First-principles data

Compound  Symmetry  observed  Theory  Remark  Result
GaBeTa  P6_3/mmc, No. 194  -  the RPA on formation and cohesion (on r2SCAN's orbitals)  -  energy of formation from the elements within the RPA -0.20 eV/atom; RPA atomization energy per atom 4.86 eV/atom
RuTi3  Immm, No. 71  -  the RPA on formation and cohesion (on r2SCAN's orbitals)  from hcp Ti  energy of formation from the elements within the RPA -0.368 eV/atom
SnTiO4  Cmmm, No. 65  -  the RPA on formation and cohesion (on r2SCAN's orbitals)  from hcp Ti and white Sn  energy of formation from the elements within the RPA -2.55 eV/atom
Hf3ZrN  Pm  -  the RPA on formation and cohesion (on r2SCAN's orbitals)  from hcp Zr  energy of formation from the elements within the RPA -0.764 eV/atom
YCa2Se3  P-3m1, No. 164  -  the RPA on formation and cohesion (on r2SCAN's orbitals)  -  energy of formation from the elements within the RPA -2.15 eV/atom; RPA atomization energy per atom 4.57 eV/atom
Zr6RhTe2  P-62m  -  the RPA on formation and cohesion (on r2SCAN's orbitals)  from hcp Zr  energy of formation from the elements within the RPA -0.72 eV/atom
Mg3Se2S  P-3m1, No. 164  -  the RPA on formation and cohesion (on r2SCAN's orbitals)  -  energy of formation from the elements within the RPA -1.59 eV/atom; RPA atomization energy per atom 3.52 eV/atom
InLi4F7  F-43m, No. 216  -  the RPA on formation and cohesion (on r2SCAN's orbitals)  from fcc In  energy of formation from the elements within the RPA -3.003 eV/atom
elpasolite ScNaRb2F6  -  -  the RPA on formation and cohesion (on r2SCAN's orbitals)  -  energy of formation from the elements within the RPA -3.55 eV/atom
NbMn2S6  C2/m, No. 12  -  the RPA on formation and cohesion (on r2SCAN's orbitals)  from α-Mn  energy of formation from the elements within the RPA -0.79 eV/atom
Gd2S3-type Sc2O3  Pnma, No. 62  Sc2O3 (Ia-3): formation enthalpy = -1910.6 kJ/mol, cohesive energy = 7.07 eV per atom (heats of formation)  the RPA on formation and cohesion (on r2SCAN's orbitals)  -  energy of formation from the elements within the RPA -3.72 eV/atom; RPA atomization energy per atom 6.77 eV/atom
InNb2C MAX phase  -  -  the RPA on formation and cohesion (on r2SCAN's orbitals)  from fcc In  energy of formation from the elements within the RPA -0.53 eV/atom
Fe5Ti  P-3m1, No. 164  -  the RPA on formation and cohesion (on r2SCAN's orbitals)  from hcp Ti  energy of formation from the elements within the RPA -0.048 eV/atom
IrLaSr2O6  R-3, No. 148  -  the RPA on formation and cohesion (on r2SCAN's orbitals)  -  energy of formation from the elements within the RPA -2.41 eV/atom
rock-salt LaS  Fm-3m  formation enthalpy = -456 kJ/mol (298 K)  the RPA on formation and cohesion (on r2SCAN's orbitals)  -  energy of formation from the elements within the RPA -2.30 eV/atom
Co3Si  P63/mmc  -  the RPA on formation and cohesion (on r2SCAN's orbitals)  from ferromagnetic hcp Co  energy of formation from the elements within the RPA -0.143 eV/atom
L10 RhTi  -  RhTi (phase not stated): formation enthalpy = -143 kJ/mol (calorimetry at 1400 K, high-temperature mixing calorimetry)  the RPA on formation and cohesion (on r2SCAN's orbitals)  from hcp Ti  energy of formation from the elements within the RPA -0.74 eV/atom
Pt4Ca3Ge4  Immm, No. 71  -  the RPA on formation and cohesion (on r2SCAN's orbitals)  -  energy of formation from the elements within the RPA -0.75 eV/atom; RPA atomization energy per atom 4.61 eV/atom
Li2KSb  Pmmn, No. 59  -  the RPA on formation and cohesion (on r2SCAN's orbitals)  -  energy of formation from the elements within the RPA -0.684 eV/atom
Ni2CaAs2  I4/mmm, No. 139  -  the RPA on formation and cohesion (on r2SCAN's orbitals)  from grey As  energy of formation from the elements within the RPA -0.651 eV/atom
B2 MnZn  Pm-3m  -  the RPA on formation and cohesion (on r2SCAN's orbitals)  from α-Mn  energy of formation from the elements within the RPA -0.113 eV/atom
As2TeSe2  P2_1/c, No. 14  -  the RPA on formation and cohesion (on r2SCAN's orbitals)  -  energy of formation from the elements within the RPA -0.11 eV/atom; RPA atomization energy per atom 2.63 eV/atom
LaSrTe2  R-3m, No. 166  -  the RPA on formation and cohesion (on r2SCAN's orbitals)  -  energy of formation from the elements within the RPA -1.79 eV/atom
Sc6Co2Ge  Immm  -  the RPA on formation and cohesion (on r2SCAN's orbitals)  from ferromagnetic hcp Co  energy of formation from the elements within the RPA -0.39 eV/atom
Ti3S  I-4  -  the RPA on formation and cohesion (on r2SCAN's orbitals)  from hcp Ti  energy of formation from the elements within the RPA -0.84 eV/atom
hydrophilite (CaCl2)  -  formation enthalpy = -795.8 kJ/mol, or -2.749 eV/atom (hydrophilite, 298.15 K), cohesive energy = 4.17 eV per atom (heats of formation)  the RPA on formation and cohesion (on r2SCAN's orbitals)  -  energy of formation from the elements within the RPA -2.73 eV/atom; RPA atomization energy per atom 4.02 eV/atom
ZnZr6N3  P21/m  -  the RPA on formation and cohesion (on r2SCAN's orbitals)  from hcp Zr  energy of formation from the elements within the RPA -1.16 eV/atom
LaCaC  R3m, No. 160  -  the RPA on formation and cohesion (on r2SCAN's orbitals)  -  energy of formation from the elements within the RPA -0.01 eV/atom
NaN3  R-3m, No. 166  formation enthalpy = 22 kJ/mol (298 K)  the RPA on formation and cohesion (on r2SCAN's orbitals)  -  energy of formation from the elements within the RPA 0.02 eV/atom; RPA atomization energy per atom 3.81 eV/atom
Ni4MnY  F-43m, No. 216  -  the RPA on formation and cohesion (on r2SCAN's orbitals)  from α-Mn  energy of formation from the elements within the RPA -0.338 eV/atom
InPd8  I4/mmm, No. 139  -  the RPA on formation and cohesion (on r2SCAN's orbitals)  from fcc In  energy of formation from the elements within the RPA -0.252 eV/atom
Al6Co5  P-3m1, No. 164  -  the RPA on formation and cohesion (on r2SCAN's orbitals)  from ferromagnetic hcp Co  energy of formation from the elements within the RPA -0.44 eV/atom